Computed values

Calculations on the (0001) A-type lanthanum sesquioxide surface (18.6 Å thick film) with r2SCAN+rVV10 yield a calculated smallest direct gap of 4.392 eV. Experiment gives La2O3 (C-form, Ia-3) an optical gap of 5.6 eV (film, onset of strong absorption, UV absorption edge). Calculations on the (110) surface of Mg2CdZnO4 in P4mm (6.6 Å film) with PBEsol yield an EA of 3.5 eV. With HSE06+D3(BJ), we obtain for the (110) surface of zinc-blende InSb in F-43m (7.0 Å film) an IP of 5.0 eV. As measured, it has an ionisation energy of 4.77 eV (single crystal, (110) face, photoelectric threshold). With PBE, we obtain for a neutral silicon interstitial (Siᵢ) in monoclinic Zr₆Co₄GeSi₅ in Cm, monoclinic (supercell size: 48 atoms) a density of states within about 0.4 eV of the Fermi energy of 0.695 states/eV per atom. With r2SCAN, we obtain for the (010) monoclinic GeSn₂N₄ surface in P2₁/m, monoclinic (6.6 Å thick film) an IP of 6.1 eV. With SevenNet-0+D3(BJ) (machine-learned potential), we obtain for a sheet of monoclinic SnPtS₂Se₂ in C2/m, monoclinic (1L nanosheet) a cleavage energy of 0.4 J m⁻². Calculations on tetragonal Cd₅Se₄Te in I4̄m2, tetragonal with PBE yield a lattice constant a of 4.452 angstrom and a c of 31.31 angstrom. With HSE06@PBE, we obtain for trigonal AlB₂P₂Sb in P3m1, trigonal a calculated energy band gap of 1.1 eV.